Computed values

compound & system & theory & result \\
\hline
gas-phase addition MoO2(acac)2 + BH3 → MoH(O)(BH2O)(acac)2 & acac: acetylacetonate & ωB97X-D3(BJ) & B···H distance for the cleaved bond in the product 2.49 Å; Mayer bond order (MBO) of the cleaved B–H bond in the product 0.00; r(Mo–H) for the bond formed in the product 1.64 Å; Mayer's bond order for the new molybdenum-hydrogen bond in the reaction product 0.94; r(B–O) for the bond formed in the product 1.33 Å; Mayer's bond order for the new boron-oxygen bond in the reaction product 1.32 \\
transition state for the gas-phase ligand-exchange reaction SiH$_{2}$I$_{2}$ + BCl$_{3}$ → SiHClI$_{2}$ + BHCl$_{2}$ & singlet reaction channel & ωB97X-D3(BJ) & distance between the B and H atoms of the bond being made 1.31 Å; Mayer bond order of the forming B-H bond 0.47 \\